Y8CN3 (space group R-3m) was studied in r²SCAN, for the best-conducting or the mean polarisation (remark: above a zero of ε1 at 0.95 eV that is too damped to count), where its energy ħω_pl of the lowest plasma resonance (highest-conductivity or mean polarisation) equals 12.74 eV.

MgTe2O5 (space group Pbcn) was studied in r2SCAN meta-GGA, where its formation energy from the elements equals -1.60 eV atom⁻¹.

Within r2SCAN meta-GGA, Dy2PdCu (space group P21/m) is found to have a ρ(300 K) of 22.8 μΩ-cm.

The (0001) surface of Ag6MoCl12 (space group R-3) was studied in r2SCAN meta-GGA, where its work function Φ equals 6.46 eV.

Within DFT (PBEsol), Ac3Bi2Te (space group Immm) is found to have a formation energy from the elements of -1.21 eV atom⁻¹.

Ruddlesden–Popper Sr3Ti2O7 (space group I4/mmm) was studied in r2SCAN meta-GGA, where its density equals 5.05 g/cm³, its energy above the convex hull of competing phases equals -2 meV per atom and its cohesive energy per atom equals 6.28 eV atom⁻¹.

Within r2SCAN meta-GGA, TmRh3C (space group Pm-3m) is found to have a formation energy from the elements of -0.62 eV atom⁻¹.

Within Boltzmann equation in the hybrid HSE06, HgZn2Se3 (space group Cc) is found to have a fractional contribution of the wave-like channel to κ_ph at room temperature (BTE, HSE06 force constants) of 5.79 %, a ratio of largest to smallest principal lattice thermal conductivity at room temperature from the phonon Boltzmann equation at the HSE06 level of 1.28, a lattice thermal conductivity along the least conductive direction at room temperature (BTE, HSE06) of 1.95 W m⁻¹ K⁻¹, a phonon ⟨Γ/ω⟩ at room temperature (HSE06, BTE) of 2.74 % and an average lattice thermal conductivity at room temperature (HSE06) of 2.29 W m⁻¹ K⁻¹.

Zn3In2Te6 (space group C2) was studied in DD-RSH-CAM with spin-orbit coupling, where its computed E_g^dir − E_g (DD-RSH-CAM) equals 0.00 eV.

Within r²SCAN+rVV10, from the optical spectrum, Hf2Sn (space group P63/mmc) is found to have a conduction-electron plasma energy of 2.62 eV.

Within r2SCAN meta-GGA, Ca2AuZn3 (space group Cm) is found to have a density of 6.27 g/cm³, an energy above the convex hull of competing phases of 10 meV per atom, a cohesive energy per atom of 2.48 eV atom⁻¹ and an electronic density of states at the Fermi level N(E_F) of 0.55 per eV per atom.

Within HSE06 hybrid DFT, CaNiSi2O6 (space group C2/c) is found to have a computed band gap E_g of 5.98 eV.

Within r²SCAN+rVV10, chalcopyrite MgSnP2 (temperature: 300) is found to have a lattice thermal conductivity along the most conductive direction at room temperature (BTE, r2SCAN) of 20.40 W m⁻¹ K⁻¹, an average LTC at room temperature excluding isotope scattering, from r2SCAN Boltzmann transport calculations of 19.78 W m⁻¹ K⁻¹, a four-phonon contribution to the total scattering rate of heat-carrying phonons at room temperature (BTE, r2SCAN) of 7.9 %, a r2SCAN BTE mean free path Λ_50 at 50% thermal conductivity accumulation at room temperature of 241.4 nm, a r2SCAN phonon thermal conductivity in the a direction at room temperature from Boltzmann transport theory of 17.92 W m⁻¹ K⁻¹ and a component of the lattice thermal conductivity tensor along b at room temperature (DFT-r2SCAN, BTE) of 17.92 W m⁻¹ K⁻¹.

The (001) surface of YNi4Ge2 (space group Pnma) (no spin) was studied in r2SCAN meta-GGA, where its work function Φ equals 4.05 eV.

Within HSE06 hybrid DFT, Y3MoO6 (space group R-3) is found to have a formation energy from the elements of -3.21 eV atom⁻¹.

BaRhPb (space group Pnma) was studied in r²SCAN+rVV10, where its formation energy from the elements equals -0.45 eV atom⁻¹.

Within r2SCAN meta-GGA, a (100)-oriented surface of Nb3P (space group P42/n) is found to have a surface energy per unit area of 2.46 J m⁻².

Within linear response in r²SCAN, Mg4Al3 (space group P6/mmm) is found to have an EPC constant λ (r2SCAN, SOC-corrected where applicable) of 0.52.

Cu2BeGeS4 (space group I-42m) was studied in ensemble Monte Carlo (on r²SCAN's valleys corrected by HSE06), where its electron drift velocity reduction from E_peak to 2E_peak equals 8 %, its electron v_d,max equals 0.97 10⁷ cm/s, its field required for 90% of maximum electron velocity equals 99 kV/cm, its electron mobility parallel to the electric field (Monte Carlo) equals 240 cm2/V·s, its ensemble-averaged electron energy at a field strength of 100 kV/cm equals 0.079 eV and its average electron velocity over the first 50 nm at 100 kV/cm equals 0.86 10⁷ cm/s.

Within r²SCAN+rVV10 with the gap of HSE06, with independent particles, Ag2GaBS4 (space group I-4) is found to have a largest principal refractive index at 1550 nm of 2.56.

The (101) surface of SrPd2Zn2 (space group I4/mmm) was studied in r2SCAN meta-GGA, where its work function Φ equals 2.92 eV.

Cs2TeSe3 (space group P21/c) was studied in r²SCAN+rVV10, where its total magnetic moment per atom equals 0.00 μ_B/atom.

Within r2SCAN meta-GGA, AgZn2InTe4 (space group I-42m) is found to have a r2SCAN phonon thermal conductivity in the a direction at room temperature from Boltzmann transport theory of 3.85 W m⁻¹ K⁻¹, a component of the lattice thermal conductivity tensor along b at room temperature (DFT-r2SCAN, BTE) of 3.85 W m⁻¹ K⁻¹, a lattice thermal conductivity along the c axis at room temperature (BTE, r2SCAN) of 3.58 W m⁻¹ K⁻¹, a r2SCAN BTE mean free path Λ_50 at 50% thermal conductivity accumulation at room temperature of 112.9 nm, an average LTC at room temperature excluding isotope scattering, from r2SCAN Boltzmann transport calculations of 3.79 W m⁻¹ K⁻¹ and a four-phonon contribution to the total scattering rate of heat-carrying phonons at room temperature (BTE, r2SCAN) of 22.0 %.

BaSiP2 (space group C2/c) was studied in r²SCAN+rVV10, where its density equals 3.85 g/cm³, its energy above the convex hull of competing phases equals -17 meV per atom and its cohesive energy per atom equals 4.43 eV atom⁻¹.

Cu2Zn3Sb4O16 (space group P1) was studied in r²SCAN+U, where its total magnetic moment per atom equals 0.00 μ_B/atom.

Ca5Ge3O11 (space group P-1) was studied in r2SCAN meta-GGA, where its rigidity modulus equals 33 GPa and its E equals 88 GPa.

Within HSE06 hybrid DFT, KNd2NbO6 (space group C2/m) is found to have a maximum directional lattice thermal conductivity κ_lat at room temperature (BTE with HSE06 force constants) of 4.33 W m⁻¹ K⁻¹.

Within HSEsol, Ba3SeO6 (space group R-3) is found to have a mean atomic volume of 15.2 Å³ per atom.

Ba2PdZn (space group Amm2) was studied in r²SCAN+rVV10, where its rigidity modulus equals 11 GPa and its E equals 28 GPa.

A (110)-oriented surface of Ba10Bi4O3 (space group I4/mmm) was studied in r2SCAN meta-GGA, where its surface energy per unit area equals 0.40 J m⁻².

Ga2SiS (space group I-42d) was studied in DD-r²SCANH with spin-orbit coupling, where its computed band gap E_g equals 2.16 eV.

Within HSE06 hybrid DFT, Ga4Al2O9 (space group P-3c1) is found to have a maximum directional lattice thermal conductivity κ_lat at room temperature (BTE with HSE06 force constants) of 14.34 W m⁻¹ K⁻¹.